Computed values

Sr₂HfTiO₆ (I4/m) | SG4 (remark: doubtful) | hole eff. mass (directional harmonic avg.): 1.726 m0
As₂S₂Se (R3m), (0001) biaxial strain, ε_∥ = +1%, ε_⊥ = 0 | HLE17 | hole eff. mass (directional harmonic avg.): 0.664 m0
Sr10N4SeS3 (P1), -3% biaxial strain in the (010) plane | rev-vdW-DF2 | hole eff. mass (directional harmonic avg.): 1.598 m0
Mg₄S₂I₃Br (Cm) | r2SCAN+D3(BJ) | hole eff. mass (directional harmonic avg.): 0.565 m0 | G_H: 15.47 GPa | isotropic Young's modulus in the Voigt–Reuss–Hill (VRH) scheme: 38.94 GPa | Voigt-Reuss-Hill Poisson ratio ν_VRH: 0.259
Ag₃AuTe₂ (I4₁32) | r2SCAN+D3(BJ) | hole eff. mass (directional harmonic avg.): 0.684 m0
C₄Cl₄S₃ (P1̄) | GLLB-SC (remark: doubtful) | hole eff. mass (directional harmonic avg.): 5.106 m0
Zn₃Pb₅Se₄Te₄ (Cm) | AM05 | hole eff. mass (directional harmonic avg.): 0.495 m0
C₄H₆N₄O₃S₂ (P1̄), -0.5% equibiaxial strain in (100) | r2SCAN+D3(BJ) (remark: doubtful) | hole eff. mass (directional harmonic avg.): 5.978 m0
In₄Al₂P₅As (P3m1), -1.6% equibiaxial strain in (0001) | PBEsol | hole eff. mass (directional harmonic avg.): 0.216 m0 | energy relative to the unstrained structure: 5.712 meV per atom | mean in-plane stress (negative in compression): -2.416 GPa
brookite TiO₂ (Pbca), ε_[100] = -0.75%, uniaxial | PBEsol | hole eff. mass (directional harmonic avg.): 1.432 m0 | energy relative to the unstrained structure: 0.364 meV per atom | axial stress under uniaxial loading (tensile positive): -1.371 GPa; vs observed: unstrained TiO2 (anatase, I41/amd): hole mass 0.8 m_e
CAl₄Br₆O (R3m), constrained to the CAl₄Cl₆O lattice | rVV10 | hole eff. mass (directional harmonic avg.): 1.168 m0
La₄PtO₈ (Cmmm), pressure: 6 GPa | r2SCAN+D3(BJ)-ATM | hole eff. mass (directional harmonic avg.): 7.876 m0
MgInCl₅ (Immm) | MS2 (remark: doubtful) | hole eff. mass (directional harmonic avg.): 2.022 m0
TlPbBr₃ (Pnma) | PBEsol | hole eff. mass (directional harmonic avg.): 0.651 m0
K₂SI₃Br₃ (Fmm2) | PBEsol (remark: doubtful) | hole eff. mass (directional harmonic avg.): 0.696 m0
SrHOCl (P63mc), +2.25% biaxial strain in the (11-20) plane, other dimensions held | PBEsol (remark: doubtful) | hole eff. mass (directional harmonic avg.): 1.983 m0